Calculated properties

Q: What does MACE-MPA-0 (machine-learned potential) give for CuMg3Sr (P21/m, #11)?
A: The E_form is -0.06 eV/atom.

Task: estimate the DFT (r2SCAN) result for a Re_Mo center in MoP (P3m1, #156) (1 in 18).
Answer: substitution energy E_sub 0.77 eV

Task: estimate the DFT (r2SCAN) result for a Ca_Cr center in C40 CrSi2 (1 in 9).
Answer: cell length a 4.478 Å, cell length c 6.370 Å, mean dopant–neighbour distance over the 10 closest atoms 2.639 Å and volumetric strain based on volume per atom 6.114 %

Task: estimate the evGW@r²SCAN result for Li2CuTaTe4 (P-42m).
Answer: theoretical electronic band gap 2.79 eV

Q: What does hybrid DFT (HSE06) give for Pd substituting for Ag (site 1 of 4) in Ba3Ag8 (Immm) (1 in 24)?
A: The mean density of states in a window of roughly ±0.4 eV centred on EF is 0.339 states/eV per atom.

Q: What does DFT (r2SCAN) give for CuGd2O4 (I4/mmm, #139)?
A: The net magnetization is 2.01 μ_B/atom.

Task: estimate the DFT (LDA) result for Pt6Rh2Ru (C2/m, #12).
Answer: mean density of states in a window of roughly ±0.4 eV centred on EF 1.505 states/eV per atom

Q: What does r²SCAN+rVV10 give for a neutral V_O center in PbB2ZrO6 (R-3, #148) (30-atom cell, from the pure elements) (remark: doubtful: it includes the strain energy of another functional's geometry)?
A: The formation energy is 6.45 eV.

Q: What does rMS-RPBEl give for a N_C center in Sn2Ge3C (P3m1, #156) (1 in 4)?
A: The mean density of states in a window of roughly ±0.4 eV centred on EF is 0.172 states/eV per atom.

Task: estimate the DFT (r2SCAN) result for ordered Ba0.5Sr0.5ZnO2 (Amm2, #38).
Answer: average electron effective mass 0.34 m0

Task: estimate the DFT (r2SCAN) result for a Pb_Si center in alpha-cristobalite SiO2 (P41212, #92) (1 in 8).
Answer: theoretical widest DOS gap near the Fermi level EF 3.759 eV and theoretical highest occupied to lowest unoccupied eigenvalue gap 3.067 eV
In experiments on undoped SiO2 (quartz, P3121), the band gap is 9.0 eV (approximate).

Task: estimate the r²SCAN+D3(BJ) result for a Sb_Se center (site 3 of 4) in VW3Se8 (P-6m2, #187) (1 in 24) (remark: doubtful: it includes the strain energy of another functional's geometry).
Answer: substitution energy E_sub 2.33 eV